DFT results

Crystal	Symmetry	System	Method	Remark	Magnetic moment [μB per atom]
double perovskite Sr2CoReO6	-	-	PBE+U	-	0.00
Co1 Ni1 O2	P2/m	+2.4% (001) biaxial strain	DFT (LDA)	-	0.00
Al1 Bi2 Fe1 O6	P4/mmm	-	LAK	doubtful	0.48
Al1 Co4 Fe2 Ge1	P4/nmm	-	DFT-PBE	-	1.35
Fe2 H2 Th1	P6/mmm	-	optB86b-vdW	-	0.78
K2NiF4-type Rb2MnF4	-	-	mBJ	-	0.00
Mn1 O8 Tc2 V1	Cmcm	-	DFT-r2SCAN	-	0.66
VAsBr	P3m1	+1% uniaxial strain along [1-100]	PBE+D3(BJ)	-	0.25
Mn2 O7 P2	C2/m	starting from the C2 structure	DFT-PBEsol	not the ground state	0.91
Fe2CoPt2	I4mm	-	WC	-	1.56
B1 CrN	-	-	SCAN	not the ground state	1.47
Ce1 Zn5	P6/mmm	-	DFT (LDA)	-	0.10
Al1 Bi2 O6 Ru1	Pmm2	-	DFT-r2SCAN	-	0.11
B2 Fe2 Lu1	I4/mmm	-	DFT-PBEsol	-	0.55
Br5 Cl1 Fe1 Ni2	P3m1	-	DFT-r2SCAN	-	0.89
Au3 Pd2 Pt2 Rh1	P2/m	-2% (001) biaxial strain	DFT (LDA)	doubtful	0.00
Gd1 Pt1 Sn2	P4/mmm	-	DFT-PBEsol	-	1.75
Cr1 Ni1 Se2	P-3m1	pressure: 2.5 GPa	DFT-PBE	-	0.55
C1 Cr1 Hf1 N1	R3m	-	vdW-DF-cx	-	0.60
Co1 Eu1 Ge1	Pnma	-	PBE+U	-	2.34
Cr3As2O8	P21/c	-	DFT-r2SCAN	-	0.31
TaVSe5	P2/m	-	MS2	-	0.05
Ni2 O8 Se3	C2/c	-	DFT-r2SCAN	-	0.00
Fe1 Na3 O4	Pmn21	+1.6% (001) biaxial strain	HSE03	-	0.38